Computed values

a P4mm PbZr0.5Ti0.5O3(001) ferroelectric capacitor with SrO-terminated SrRuO3(001) top and bottom electrodes in short circuit (17 cation planes thick, ending in (Zr,Ti)O2, ordered alloy, cubic perovskite SrRuO3 strained to fit the film, abrupt single-domain model, planes counted from the interface that the polarization points away from) was studied in r2SCAN+rVV10 (remark: not checked against measurements), where its average cation Bader charge in cation layer 1 equals 2.46 e, its average cation Bader charge in cation layer 2 equals 1.41 e, its average cation Bader charge in cation layer 3 equals 2.47 e, its average cation Bader charge in cation layer 4 equals 1.41 e, its average cation Bader charge in cation layer 5 equals 2.47 e and its average cation Bader charge in cation layer 6 equals 1.41 e.

a shorted capacitor of wurtzite AlN (0001) between Pt(111) electrodes (10 cation planes thick, fcc Pt strained to fit the film, abrupt single-domain model, planes counted from the interface that the polarization points away from) was studied in r2SCAN+rVV10 (remark: not checked against measurements; an electrode reconstructed), where its average cation Bader charge in cation layer 1 equals 2.40 e, its average cation Bader charge in cation layer 2 equals 2.40 e, its average cation Bader charge in cation layer 3 equals 2.40 e, its average cation Bader charge in cation layer 4 equals 2.40 e, its average cation Bader charge in cation layer 5 equals 2.40 e and its average cation Bader charge in cation layer 6 equals 2.40 e.

a shorted capacitor of tetragonal (P4mm) BaTiO3 (001) between Pt(001) electrodes (21 cation planes thick, ending in TiO2, fcc Pt strained to fit the film, abrupt single-domain model, planes counted from the interface that the polarization points away from) was studied in r2SCAN+rVV10 (remark: not checked against measurements), where its average cation Bader charge in cation layer 1 equals 2.18 e, its average cation Bader charge in cation layer 2 equals 1.57 e, its average cation Bader charge in cation layer 3 equals 2.29 e, its average cation Bader charge in cation layer 4 equals 1.56 e, its average cation Bader charge in cation layer 5 equals 2.29 e and its average cation Bader charge in cation layer 6 equals 1.56 e.

an MFM capacitor at 0 V (ferroelectric: tetragonal P4mm BaTiO3 (001), both electrodes: Ir (001)) (17 cation planes thick, ending in TiO2, fcc Ir strained to fit the film, abrupt single-domain model, planes counted from the interface that the polarization points away from) was studied in r2SCAN+rVV10 (remark: not checked against measurements), where its average cation Bader charge in cation layer 1 equals 2.12 e, its average cation Bader charge in cation layer 2 equals 1.57 e, its average cation Bader charge in cation layer 3 equals 2.30 e, its average cation Bader charge in cation layer 4 equals 1.56 e, its average cation Bader charge in cation layer 5 equals 2.30 e and its average cation Bader charge in cation layer 6 equals 1.56 e.

(111)-oriented polar orthorhombic Hf0.5Zr0.5O2 (space group Pca2_1) between short-circuited (0001)-oriented ruthenium electrodes (6 cation planes thick, ordered alloy, hcp Ru strained to fit the film, abrupt single-domain model, polarization counted from cubic fluorite, with 1 O added for each outermost cation at its top interface, polarized toward the top interface, planes counted from the interface that the polarization points away from) was studied in r2SCAN+rVV10 (remark: not checked against measurements), where its average cation Bader charge in cation layer 1 equals 2.58 e, its average cation Bader charge in cation layer 2 equals 2.67 e, its average cation Bader charge in cation layer 3 equals 2.67 e, its average cation Bader charge in cation layer 4 equals 2.67 e, its average cation Bader charge in cation layer 5 equals 2.67 e and its average cation Bader charge in cation layer 6 equals 2.66 e.

a P4mm BaTiO3(001) ferroelectric capacitor with SrO-terminated SrRuO3(001) top and bottom electrodes in short circuit (17 cation planes thick, ending in TiO2, cubic perovskite SrRuO3 strained to fit the film, abrupt single-domain model, with Hf in place of all the outermost cations at its top interface, polarized away from the top interface, planes counted from the interface that the polarization points away from) was studied in r2SCAN+rVV10 (remark: not checked against measurements), where its average cation Bader charge in cation layer 1 equals 2.58 e, its average cation Bader charge in cation layer 2 equals 1.54 e, its average cation Bader charge in cation layer 3 equals 2.30 e, its average cation Bader charge in cation layer 4 equals 1.56 e, its average cation Bader charge in cation layer 5 equals 2.30 e and its average cation Bader charge in cation layer 6 equals 1.56 e.

a shorted capacitor of wurtzite Zn0.67Mg0.33O (0001) between N-ended TiN(111) electrodes (8 cation planes thick, ordered alloy with zigzag chains of the rarer cation, rock-salt TiN strained to fit the film, abrupt single-domain model, planes counted from the interface that the polarization points away from) was studied in r2SCAN+rVV10 (remark: not checked against measurements; the electrode is strained by up to 6.1%; an electrode reconstructed), where its average cation Bader charge in cation layer 1 equals 1.40 e, its average cation Bader charge in cation layer 2 equals 1.41 e, its average cation Bader charge in cation layer 3 equals 1.41 e, its average cation Bader charge in cation layer 4 equals 1.41 e, its average cation Bader charge in cation layer 5 equals 1.41 e and its average cation Bader charge in cation layer 6 equals 1.41 e.

a shorted capacitor of polar (Pca21) HfO2 (111) between N-ended VN(111) electrodes (6 cation planes thick, rock-salt VN strained to fit the film, abrupt single-domain model, polarization counted from cubic fluorite, planes counted from the interface that the polarization points away from) was studied in r2SCAN+rVV10 (remark: not checked against measurements; the electrode is strained by up to 7.3%; an electrode reconstructed), where its average cation Bader charge in cation layer 1 equals 2.63 e, its average cation Bader charge in cation layer 2 equals 2.66 e, its average cation Bader charge in cation layer 3 equals 2.66 e, its average cation Bader charge in cation layer 4 equals 2.66 e, its average cation Bader charge in cation layer 5 equals 2.66 e and its average cation Bader charge in cation layer 6 equals 2.60 e.

Within r2SCAN+rVV10, a shorted capacitor of polar (Pca21) Hf0.5Zr0.5O2 (001) between Ir(110) electrodes (8 cation planes thick, ordered alloy, fcc Ir strained to fit the film, abrupt single-domain model, polarization counted from cubic fluorite, polarized from bottom to top, with one O vacancy in the outermost layer at the bottom interface, one per 79 Å², neutral cell, planes counted from the interface that the polarization points away from) (remark: not checked against measurements) is found to have an average cation Bader charge in cation layer 1 of 2.56 e, an average cation Bader charge in cation layer 2 of 2.67 e, an average cation Bader charge in cation layer 3 of 2.67 e, an average cation Bader charge in cation layer 4 of 2.67 e, an average cation Bader charge in cation layer 5 of 2.67 e and an average cation Bader charge in cation layer 6 of 2.67 e.

Within r2SCAN+rVV10, a short-circuited TaC(111)/AlN(0001)/TaC(111) capacitor with a wurtzite film and C-terminated electrodes (8 cation planes thick, rock-salt TaC strained to fit the film, abrupt single-domain model, planes counted from the interface that the polarization points away from) (remark: not checked against measurements) is found to have an average cation Bader charge in cation layer 1 of 2.40 e, an average cation Bader charge in cation layer 2 of 2.39 e, an average cation Bader charge in cation layer 3 of 2.40 e, an average cation Bader charge in cation layer 4 of 2.40 e, an average cation Bader charge in cation layer 5 of 2.40 e and an average cation Bader charge in cation layer 6 of 2.40 e.

a shorted capacitor of wurtzite ZnO (0001) between Ru(0001) electrodes (8 cation planes thick, hcp Ru strained to fit the film, abrupt single-domain model, planes counted from the interface that the polarization points away from) was studied in r2SCAN+rVV10 (remark: not checked against measurements), where its average cation Bader charge in cation layer 1 equals 1.25 e, its average cation Bader charge in cation layer 2 equals 1.26 e, its average cation Bader charge in cation layer 3 equals 1.27 e, its average cation Bader charge in cation layer 4 equals 1.27 e, its average cation Bader charge in cation layer 5 equals 1.27 e and its average cation Bader charge in cation layer 6 equals 1.26 e.

Within r2SCAN+rVV10, (001)-oriented polar orthorhombic Hf0.5Zr0.5O2 (space group Pca2_1) between short-circuited (110)-oriented molybdenum electrodes (8 cation planes thick, ordered alloy, bcc Mo strained to fit the film, single domain, polarization counted from cubic fluorite, with Si in place of all the outermost cations at its top interface, polarized away from the top interface, planes counted from the interface that the polarization points away from) (remark: not checked against measurements) is found to have an average cation Bader charge in cation layer 1 of 2.78 e, an average cation Bader charge in cation layer 2 of 2.68 e, an average cation Bader charge in cation layer 3 of 2.67 e, an average cation Bader charge in cation layer 4 of 2.67 e, an average cation Bader charge in cation layer 5 of 2.67 e and an average cation Bader charge in cation layer 6 of 2.67 e.

a shorted capacitor of tetragonal (P4mm) BaTiO3 (001) between Ni-ended NiAl(001) electrodes (16 cation planes thick, ending in TiO2 below and BaO above, CsCl-type NiAl strained to fit the film, abrupt single-domain model, polarized toward the top interface, reached by spontaneous reversal from the opposite polarity, planes counted from the interface that the polarization points away from) was studied in r2SCAN+rVV10 (remark: not checked against measurements), where its average cation Bader charge in cation layer 1 equals 2.16 e, its average cation Bader charge in cation layer 2 equals 1.57 e, its average cation Bader charge in cation layer 3 equals 2.29 e, its average cation Bader charge in cation layer 4 equals 1.56 e, its average cation Bader charge in cation layer 5 equals 2.29 e and its average cation Bader charge in cation layer 6 equals 1.56 e.

an MFM capacitor at 0 V (ferroelectric: tetragonal P4mm BaTiO3 (001), both electrodes: Fe (001)) (17 cation planes thick, ending in BaO, bcc Fe strained to fit the film, abrupt single-domain model, planes counted from the interface that the polarization points away from) was studied in r2SCAN+rVV10 (remark: not checked against measurements), where its average cation Bader charge in cation layer 1 equals 1.45 e, its average cation Bader charge in cation layer 2 equals 2.27 e, its average cation Bader charge in cation layer 3 equals 1.56 e, its average cation Bader charge in cation layer 4 equals 2.28 e, its average cation Bader charge in cation layer 5 equals 1.56 e and its average cation Bader charge in cation layer 6 equals 2.29 e.

a P4mm BaTiO3(001) ferroelectric capacitor with LaO-terminated LaNiO3(001) top and bottom electrodes in short circuit (17 cation planes thick, ending in TiO2, cubic perovskite LaNiO3 strained to fit the film, abrupt single-domain model, planes counted from the interface that the polarization points away from) was studied in r2SCAN+rVV10 (remark: not checked against measurements), where its average cation Bader charge in cation layer 1 equals 2.31 e, its average cation Bader charge in cation layer 2 equals 1.56 e, its average cation Bader charge in cation layer 3 equals 2.30 e, its average cation Bader charge in cation layer 4 equals 1.56 e, its average cation Bader charge in cation layer 5 equals 2.30 e and its average cation Bader charge in cation layer 6 equals 1.56 e.

Within r2SCAN+rVV10, a (001)-oriented ferroelectric PbTiO3 film (P4mm) sandwiched between short-circuited rhodium-terminated RhAl(001) electrodes (16 cation planes thick, ending in TiO2 below and PbO above, CsCl-type RhAl strained to fit the film, abrupt single-domain model, polarized away from the top interface, planes counted from the interface that the polarization points away from) (remark: not checked against measurements; the electrode is strained by up to 7.8%) is found to have an average cation Bader charge in cation layer 1 of 1.37 e, an average cation Bader charge in cation layer 2 of 2.30 e, an average cation Bader charge in cation layer 3 of 1.43 e, an average cation Bader charge in cation layer 4 of 2.30 e, an average cation Bader charge in cation layer 5 of 1.43 e and an average cation Bader charge in cation layer 6 of 2.30 e.

a shorted capacitor of tetragonal (P4mm) PbTiO3 (001) between Pt(001) electrodes (17 cation planes thick, ending in PbO, fcc Pt strained to fit the film, single domain, with Ba in place of all the outermost cations at its top interface, polarized toward the top interface, planes counted from the interface that the polarization points away from) was studied in r2SCAN+rVV10 (remark: not checked against measurements), where its average cation Bader charge in cation layer 1 equals 1.41 e, its average cation Bader charge in cation layer 2 equals 2.30 e, its average cation Bader charge in cation layer 3 equals 1.43 e, its average cation Bader charge in cation layer 4 equals 2.30 e, its average cation Bader charge in cation layer 5 equals 1.43 e and its average cation Bader charge in cation layer 6 equals 2.30 e.

a shorted FeCAP made of (001)-oriented Pca21 Hf0.5Zr0.5O2 and (111)-oriented, titanium-terminated TiN electrodes (8 cation planes thick, ordered alloy, rock-salt TiN strained to fit the film, abrupt single-domain model, polarization counted from cubic fluorite, with 1/2 O removed for each outermost cation at its top interface, polarized toward the top interface, planes counted from the interface that the polarization points away from) was studied in r2SCAN+rVV10 (remark: not checked against measurements; the film became distorted at an interface), where its average cation Bader charge in cation layer 1 equals 2.19 e, its average cation Bader charge in cation layer 2 equals 2.67 e, its average cation Bader charge in cation layer 3 equals 2.67 e, its average cation Bader charge in cation layer 4 equals 2.67 e, its average cation Bader charge in cation layer 5 equals 2.67 e and its average cation Bader charge in cation layer 6 equals 2.62 e.

a metal-ferroelectric-metal stack of (111)-oriented Pca2_1 HfO2 and Si-terminated CoSi2(111) at zero bias (6 cation planes thick, fluorite-type CoSi2 strained to fit the film, abrupt single-domain model, polarization counted from cubic fluorite, planes counted from the interface that the polarization points away from) was studied in r2SCAN+rVV10 (remark: not checked against measurements; the electrode is strained by up to 5.3%), where its average cation Bader charge in cation layer 1 equals 2.59 e, its average cation Bader charge in cation layer 2 equals 2.66 e, its average cation Bader charge in cation layer 3 equals 2.66 e, its average cation Bader charge in cation layer 4 equals 2.66 e, its average cation Bader charge in cation layer 5 equals 2.66 e and its average cation Bader charge in cation layer 6 equals 2.56 e.

a short-circuited CoAl(001)/Al0.67Sc0.33N(0001)/CoAl(001) capacitor with a wurtzite film and Co-terminated electrodes (8 cation planes thick, ordered alloy with zigzag chains of the rarer cation, CsCl-type CoAl strained to fit the film, abrupt single-domain model, planes counted from the interface that the polarization points away from) was studied in r2SCAN+rVV10 (remark: not checked against measurements), where its average cation Bader charge in cation layer 1 equals 2.21 e, its average cation Bader charge in cation layer 2 equals 2.23 e, its average cation Bader charge in cation layer 3 equals 2.23 e, its average cation Bader charge in cation layer 4 equals 2.23 e, its average cation Bader charge in cation layer 5 equals 2.23 e and its average cation Bader charge in cation layer 6 equals 2.23 e.

a shorted FeCAP made of (001)-oriented Pca21 ZrO2 and (0001)-oriented, molybdenum-terminated MoN electrodes (8 cation planes thick, NiAs-type MoN strained to fit the film, abrupt single-domain model, polarization counted from cubic fluorite, planes counted from the interface that the polarization points away from) was studied in r2SCAN+rVV10 (remark: not checked against measurements; the electrode is strained by up to 7.6%), where its average cation Bader charge in cation layer 1 equals 2.49 e, its average cation Bader charge in cation layer 2 equals 2.68 e, its average cation Bader charge in cation layer 3 equals 2.68 e, its average cation Bader charge in cation layer 4 equals 2.68 e, its average cation Bader charge in cation layer 5 equals 2.68 e and its average cation Bader charge in cation layer 6 equals 2.68 e.

(001)-oriented polar orthorhombic Hf0.5Zr0.5O2 (space group Pca2_1) between short-circuited (110)-oriented platinum electrodes (8 cation planes thick, ordered alloy, fcc Pt strained to fit the film, abrupt single-domain model, polarization counted from cubic fluorite, polarized from bottom to top, with one O moved from the film's outermost layer into the electrode at the bottom interface, one per 79 Å², neutral cell, planes counted from the interface that the polarization points away from) was studied in r2SCAN+rVV10 (remark: not checked against measurements; the electrode is strained by up to 5.7%; an electrode reconstructed; the defect is spread over several sites), where its average cation Bader charge in cation layer 1 equals 2.57 e, its average cation Bader charge in cation layer 2 equals 2.67 e, its average cation Bader charge in cation layer 3 equals 2.67 e, its average cation Bader charge in cation layer 4 equals 2.67 e, its average cation Bader charge in cation layer 5 equals 2.67 e and its average cation Bader charge in cation layer 6 equals 2.67 e.

a short-circuited CoSi2(111)/Al0.67Sc0.33N(0001)/CoSi2(111) capacitor with a wurtzite film and Si-terminated electrodes (8 cation planes thick, ordered alloy with zigzag chains of the rarer cation, fluorite-type CoSi2 strained to fit the film, abrupt single-domain model, polarized from bottom to top, with one N moved from the film's outermost layer into the electrode at the bottom interface, one per 83 Å², neutral cell, planes counted from the interface that the polarization points away from) was studied in r2SCAN+rVV10 (remark: not checked against measurements; an electrode reconstructed), where its average cation Bader charge in cation layer 1 equals 2.15 e, its average cation Bader charge in cation layer 2 equals 2.23 e, its average cation Bader charge in cation layer 3 equals 2.23 e, its average cation Bader charge in cation layer 4 equals 2.23 e, its average cation Bader charge in cation layer 5 equals 2.23 e and its average cation Bader charge in cation layer 6 equals 2.23 e.

a shorted capacitor of tetragonal (P4mm) BaTiO3 (001) between Co-ended CoAl(001) electrodes (17 cation planes thick, ending in TiO2, CsCl-type CoAl strained to fit the film, abrupt single-domain model, planes counted from the interface that the polarization points away from) was studied in r2SCAN+rVV10 (remark: not checked against measurements), where its average cation Bader charge in cation layer 1 equals 2.14 e, its average cation Bader charge in cation layer 2 equals 1.57 e, its average cation Bader charge in cation layer 3 equals 2.30 e, its average cation Bader charge in cation layer 4 equals 1.56 e, its average cation Bader charge in cation layer 5 equals 2.30 e and its average cation Bader charge in cation layer 6 equals 1.56 e.

Within r2SCAN+rVV10, a shorted capacitor of tetragonal (P4mm) BaTiO3 (001) between Cr(001) electrodes (16 cation planes thick, ending in TiO2 below and BaO above, bcc Cr strained to fit the film, single domain, polarized away from the top interface, reached by spontaneous reversal from the opposite polarity, planes counted from the interface that the polarization points away from) (remark: not checked against measurements) is found to have an average cation Bader charge in cation layer 1 of 1.45 e, an average cation Bader charge in cation layer 2 of 2.19 e, an average cation Bader charge in cation layer 3 of 1.56 e, an average cation Bader charge in cation layer 4 of 2.24 e, an average cation Bader charge in cation layer 5 of 1.56 e and an average cation Bader charge in cation layer 6 of 2.27 e.

a metal-ferroelectric-metal stack of (001)-oriented Pca2_1 Hf0.5Zr0.5O2 and Si-terminated MoSi2(001) at zero bias (8 cation planes thick, ordered alloy, tetragonal MoSi2 strained to fit the film, abrupt single-domain model, polarization counted from cubic fluorite, polarized from bottom to top, with one O moved from the film's outermost layer into the electrode at the top interface, one per 53 Å², neutral cell, planes counted from the interface that the polarization points away from) was studied in r2SCAN+rVV10 (remark: not checked against measurements), where its average cation Bader charge in cation layer 1 equals 2.54 e, its average cation Bader charge in cation layer 2 equals 2.67 e, its average cation Bader charge in cation layer 3 equals 2.67 e, its average cation Bader charge in cation layer 4 equals 2.67 e, its average cation Bader charge in cation layer 5 equals 2.67 e and its average cation Bader charge in cation layer 6 equals 2.67 e.

a short-circuited NiAl(001)/AlN(0001)/NiAl(001) capacitor with a wurtzite film and Al-terminated electrodes (8 cation planes thick, CsCl-type NiAl strained to fit the film, abrupt single-domain model, planes counted from the interface that the polarization points away from) was studied in r2SCAN+rVV10 (remark: not checked against measurements; the electrode is strained by up to 6.0%), where its average cation Bader charge in cation layer 1 equals 2.39 e, its average cation Bader charge in cation layer 2 equals 2.40 e, its average cation Bader charge in cation layer 3 equals 2.40 e, its average cation Bader charge in cation layer 4 equals 2.40 e, its average cation Bader charge in cation layer 5 equals 2.40 e and its average cation Bader charge in cation layer 6 equals 2.40 e.

a parallel-plate capacitor of wurtzite-type ZnO(0001) with both Rh(111) plates grounded (8 cation planes thick, fcc Rh strained to fit the film, abrupt single-domain model, planes counted from the interface that the polarization points away from) was studied in r2SCAN+rVV10 (remark: not checked against measurements), where its average cation Bader charge in cation layer 1 equals 1.26 e, its average cation Bader charge in cation layer 2 equals 1.27 e, its average cation Bader charge in cation layer 3 equals 1.27 e, its average cation Bader charge in cation layer 4 equals 1.27 e, its average cation Bader charge in cation layer 5 equals 1.27 e and its average cation Bader charge in cation layer 6 equals 1.27 e.

a parallel-plate capacitor of wurtzite-type Al0.67Sc0.33N(0001) with both Pt(111) plates grounded (10 cation planes thick, ordered alloy with zigzag chains of the rarer cation, fcc Pt strained to fit the film, abrupt single-domain model, planes counted from the interface that the polarization points away from) was studied in r2SCAN+rVV10 (remark: not checked against measurements), where its average cation Bader charge in cation layer 1 equals 2.23 e, its average cation Bader charge in cation layer 2 equals 2.23 e, its average cation Bader charge in cation layer 3 equals 2.23 e, its average cation Bader charge in cation layer 4 equals 2.23 e, its average cation Bader charge in cation layer 5 equals 2.23 e and its average cation Bader charge in cation layer 6 equals 2.23 e.

a shorted FeCAP made of (001)-oriented Pca21 Hf0.5Zr0.5O2 and (111)-oriented, nitrogen-terminated VN electrodes (8 cation planes thick, ordered alloy, rock-salt VN strained to fit the film, abrupt single-domain model, polarization counted from cubic fluorite, planes counted from the interface that the polarization points away from) was studied in r2SCAN+rVV10 (remark: not checked against measurements; an electrode reconstructed), where its average cation Bader charge in cation layer 1 equals 2.61 e, its average cation Bader charge in cation layer 2 equals 2.66 e, its average cation Bader charge in cation layer 3 equals 2.66 e, its average cation Bader charge in cation layer 4 equals 2.67 e, its average cation Bader charge in cation layer 5 equals 2.67 e and its average cation Bader charge in cation layer 6 equals 2.67 e.

a short-circuited IrAl(001)/Al0.67Sc0.33N(0001)/IrAl(001) capacitor with a wurtzite film and Ir-terminated electrodes (8 cation planes thick, ordered alloy with zigzag chains of the rarer cation, CsCl-type IrAl strained to fit the film, abrupt single-domain model, planes counted from the interface that the polarization points away from) was studied in r2SCAN+rVV10 (remark: not checked against measurements; the electrode is strained by up to 5.7%), where its average cation Bader charge in cation layer 1 equals 2.21 e, its average cation Bader charge in cation layer 2 equals 2.22 e, its average cation Bader charge in cation layer 3 equals 2.23 e, its average cation Bader charge in cation layer 4 equals 2.23 e, its average cation Bader charge in cation layer 5 equals 2.23 e and its average cation Bader charge in cation layer 6 equals 2.22 e.

a shorted capacitor of wurtzite Al0.67Sc0.33N (0001) between W-ended WN(0001) electrodes (8 cation planes thick, ordered alloy with zigzag chains of the rarer cation, NiAs-type WN strained to fit the film, abrupt single-domain model, planes counted from the interface that the polarization points away from) was studied in r2SCAN+rVV10 (remark: not checked against measurements), where its average cation Bader charge in cation layer 1 equals 2.17 e, its average cation Bader charge in cation layer 2 equals 2.23 e, its average cation Bader charge in cation layer 3 equals 2.23 e, its average cation Bader charge in cation layer 4 equals 2.23 e, its average cation Bader charge in cation layer 5 equals 2.23 e and its average cation Bader charge in cation layer 6 equals 2.23 e.